crystal	space group	case	theory	remark	result
AlN(0001) covered by 3/4 ML OH + 1/4 ML H2O at Al atop sites	-	band of the O-H stretch of hydrogen-bonded OH2 bonded to Al (the highest in wavenumber of 6 such; one mode per cell), 1.0 nm² cell	rev-vdW-DF2	not checked against measurements; the slab has an unscreened polarization field	absolute IR intensity A per cell (E-field perpendicular to the surface) 3.4 km/mol
a-InGaZnO (In:Ga:Zn = 1:3:2)	-	O atom (bonded to 1 In and 2 Ga; 2.88 Å from the defect) at interstitial H (charge -1; as H on metal; nearest metals Zn at 1.9 Å, In at 1.9 Å, Ga at 2.6 Å, In at 2.8 Å and Zn at 2.8 Å)	HSE06 on r²SCAN geometries	such values missed their lab check; a learned potential made the glass; usually not the lowest form at this charge; includes a lasting rearrangement of the glass	¹⁷O QCC (C_Q) 4.67 MHz
reaction Si(CH3)2(N(C(CH3)(NCH3))(CH3))* → Me-amd* + Si(CH3)2* on Ni(111)	-	Me-amd: N,N'-dimethylacetamidinate	optB88-vdW//rev-vdW-DF2	the same calculation in rev-vdW-DF2 missed its lab check	E_a from the adsorbed reactant 0.29 eV
YAl3N4 (yttrium aluminum nitride)	No. 8	Si incorporated on the N sublattice (SiN), an ordered alloy, on the 2a site with 4 Al neighbours at a mean 2.02 Å	r2SCAN	this charge state isn't settled	nearest-neighbour distance d_NN of Si (neighbour: N), charge +5 1.72 Å; displacement of Si from the lattice site in charge state +5 1.82 Å; nearest-neighbour distance d_NN of Si (neighbour: N), charge +4 1.74 Å; displacement of Si from the lattice site in charge state +4 1.90 Å; nearest-neighbour distance d_NN of Si (neighbour: N), charge +2 1.75 Å; displacement of Si from the lattice site in charge state +2 0.27 Å
gas-phase dissociation TiEtCl2 → TiCl2 + C2H5	-	-	PBE0-D3(BJ)//ωB97X-D3(BJ)	not checked against measurements	energy required to break the bond at T = 0 K 2.32 eV
MgO (magnesium oxide)	No. 225	cleavage fracture on (210) planes, cut between atomic planes 0.94 Å apart, with Mg and O outermost on both sides	r2SCAN	-	number of broken bonds per unit area 30.5 per nm²; constrained (uniaxial-strain) modulus M normal to the plane 350 GPa
wurtzite ZnO with Sr on 16.7% of the cation sites	-	stress-free, one quasi-random Zn40Sr8O48 cell	r2SCAN	not checked against measurements	lattice constant a 3.355 Å; cell parameter c 5.313 Å
amorphous InGaZnO4 with a low mass density of 5.53 g cm⁻³	-	O atom (bonded to 2 Ga and 1 Zn at 1.82 to 1.91 Å), defect-free, quenched sample 2	LAK on r²SCAN geometries	such values missed their lab check; a learned potential made the glass	¹⁷O QCC (C_Q) 4.58 MHz
one N atom replacing one O atom in amorphous Ga-Zn oxide (Ga:Zn atomic ratio 1:1)	-	at an O site originally bonded to Ga at 1.84 Å, Ga at 1.89 Å, Zn at 1.91 Å, Fermi level at the conduction band minimum, against ½N2 and ½O2	HSE06	a learned potential made the glass; not checked against measurements, and a related check on crystals missed; a single hole may be bound too weakly; one site in one model	formation energy in charge state 0 4.29 eV
adsorbed O3 on 4H-SiC(0001):OH with every surface Si site bearing one OH	-	coverage 1.02 per nm², intact	r²SCAN+rVV10	the gap nearly closes, so it's sensitive to the cell and method; an idealized termination	length of the shortest O-H···O H-bond, measured from the surface H atom to the acceptor 2.11 Å; largest change in O–O bond distance upon adsorption 0.009 Å
Si	-	substitutional Sc impurity (ScSi), net spin 1 μB at charge 0 and 0 μB at charge -1	HISS	such values missed their lab check	vertical optical emission energy, conduction band to defect, charge 0 before capture 0.70 eV; E_abs for electron photoemission to the conduction band from q = -1 (vertical) 1.20 eV; photon energy of vertical emission on hole capture at charge -1, if radiative 0.22 eV; vertical excitation energy from the VBM to the defect level, initial charge state 0 0.72 eV
aqueous cleavage of the Si-N bond of Si(NH2)3-N(SiH3)2 (a cluster model of silicon nitride) by water (helped by NH4⁺)	-	3 further explicit waters, etchant at 1 mol/L, associative path	ωB97M-V/C-PCM//B3LYP-D4	this method missed its lab check; probably overstates the barrier, as another protonated group would leave first; another path, with a much lower barrier, may be taken instead; ωB97M-V's Si-N barriers are far below those from measured etch rates	ΔG‡ at 25 °C (maximum rise in G from the reactants or any prior minimum) 85.6 kJ mol⁻¹; log10(k_Eyring/s⁻¹) per bond at 25 °C with 1 mol/L etchant -2.2